Computed values

cubic MgO in Fm-3m, cubic, B_Mg-Hᵢ complex, charge +1, spin 1/2, about Cs symmetry, nucleus: Mg with 6 O at 2.07 to 2.12 Å, 4.69 Å from the atom with the most spin; HSE06 (remark: this charge is never the stable one; the isotropic part lacks core polarization); isotropic ²⁵Mg hyperfine coupling a: -6.39 MHz; axial ²⁵Mg hyperfine coupling b (A∥ = a + 2b): -0.61 MHz
4H-SiC in P63mc, As on Si's site next to Mg on Si's site, 4H polytype, charge +1, spin 1, on the hexagonal site of Si and the quasi-cubic site of Si, about Cs symmetry, nucleus: Mg with 4 C at 2.07 to 2.13 Å, part of the defect, 2.13 Å from the atom with the most spin; PBEsol on HSE06 geometries (remark: the isotropic part lacks core polarization); isotropic ²⁵Mg hyperfine coupling a: 2.38 MHz; axial ²⁵Mg hyperfine coupling b (A∥ = a + 2b): 1.30 MHz